Calculated properties

- WAlO4 [Cmmm], +3.6% biaxial strain in the (010) plane, other dimensions held: HSE (remark: doubtful) lowest optical phonon at the zone centre (negative if imaginary) -39.59 cm⁻¹
- Pb4CdS3Se2 [I4mm]: GGA-PBEsol volume 25.7 Å³/atom
- K2BaPtO4 [I-4m2]: OFR2 volume 17.0 Å³/atom
- SrAgZn2Sn [Imm2]: r²SCAN energy of formation -0.29 eV/atom
- Ru2AlSi [Fm-3m], +1% uniaxial strain along [110]: r²SCAN density of states within about 0.2 eV of the Fermi level 0.392 states/eV per atom, mean Fermi velocity 6.618 10⁵ m/s, energy relative to the unstrained cell 1.324 meV/atom, uniaxial stress, positive in tension 3.321 GPa
- Ta5MoN6 [P-62m]: r²SCAN density 14.09 g/cm³, mean distance to the nearest neighbour 2.211 Å, lattice constant a 5.074 Å, lattice constant c 5.734 Å, mean distance from the Ta site to its 6 nearest neighbours 2.216 Å
- MgScZn4 [Pmmm]: GGA-PBEsol elastic Debye temperature 362.6 K
- AgAl3As2Se2 [P-4m2]: r2SCAN+SOC hole mass (harmonic mean over directions) 0.389 m_e
- Sr2Mg2SiGe [Pmc2_1]: GGA-PBEsol lattice constant a 4.577 Å, lattice constant b 8.426 Å, lattice constant c 7.750 Å, density 3.606 g/cm³, mean distance to the nearest neighbour 2.930 Å
- HgGaAlS3Se [P1], -1% biaxial strain in the (010) plane: r²SCAN longest distance from Hg to its first shell of neighbours 2.635 Å, strain normal to the (010) plane 0.865 %
- Co2ZrGe2 [I4/mmm], +1.6% biaxial strain in the (110) plane, other dimensions held: r2SCAN+rVV10 density of states within about 0.2 eV of the Fermi level 0.540 states/eV per atom, energy relative to the unstrained cell 9.544 meV/atom, mean in-plane stress, positive in tension 6.365 GPa
- ScNiAs [F-43m]: HSE volume 16.2 Å³/atom